{"compound": "alpha-quartz silicon(IV) oxide", "space_group": "P3221", "system": "Sn_{Si}–O_{i} pair, charge +2, spin 1, about C1 symmetry, nucleus: O with 2 Si at 1.61 to 1.62 Å, 2.82 Å from the atom with the most spin", "method": "r²SCAN on HSE06 geometries", "remark": "in a test radical the isotropic part was over 25% off the all-electron value", "Fermi contact hyperfine coupling a_iso of ¹⁷O [MHz]": -1.61, "¹⁷O axial hyperfine parameter b with A∥ = a + 2b [MHz]": -1.67}
{"compound": "the gas-phase reaction HfCl4 → HfCl3 + Cl", "method": "PBE0-D3(BJ)", "remark": "not checked against measurements", "bond dissociation enthalpy (BDE) at 298 K [kJ mol⁻¹]": 499.5, "ΔS of reaction at T = 298 K and p = 1 bar [J/(mol K)]": 144}